At the LDA level, Al₃InS₄Se₂ in Cm shows a formation energy per atom of -0.92 eV/atom.
According to r2SCAN-L, LuSbSe in I4/mmm has a formation energy per atom of -1.26 eV/atom.
According to PBEsol, Zr₂Cu₂GeSiAs₂ in P4̄m2 has a formation energy per atom of -0.68 eV/atom.
According to PBEsol, iron diboride (FeB₂) in Pmmn has a formation energy per atom of -0.34 eV/atom.
At the PBEsol level, Pb₃Hf₂SnO₉ in P3m1 shows a formation energy per atom of -2.21 eV/atom.
At the rev-vdW-DF2 level, Ti₂MoC in C2/m shows a formation energy per atom of -0.46 eV/atom.
At the WC level, Sn2GeSi in Cm shows a formation energy per atom of 0.15 eV/atom.
At the r2SCAN level, Mn2FeZn in F-43m shows a formation energy per atom of 0.16 eV/atom.
According to LDA, Ga₄BP₅ in I4̄m2 (remark: doubtful: it includes the strain energy of another functional's geometry) has a formation energy per atom of -0.28 eV/atom.
According to HSE06, Zr₃PdCu₂Al₃ in P6̄2m has a formation energy per atom of -0.63 eV/atom.
According to r2SCAN+rVV10, Zr₂TiCo₆Sn₃ in Immm (remark: doubtful: it includes the strain energy of another functional's geometry) has a formation energy per atom of -0.43 eV/atom.
According to r2SCAN, In₂TeSe in P4mm has a formation energy per atom of -0.45 eV/atom.
At the PBEsol level, Na2CuPS4 in I-4 shows a formation energy per atom of -0.70 eV/atom.
At the r2SCAN level, InBPAs in Pmm2 shows a formation energy per atom of 0.04 eV/atom.
According to PET-OMat-S (machine-learned potential), TaNbMo2 in Pm has a formation energy per atom of -0.08 eV/atom.
According to PET-OMAD-S (machine-learned potential), Ga₅N₃P₂ in R3̄m has a formation energy per atom of 0.01 eV/atom.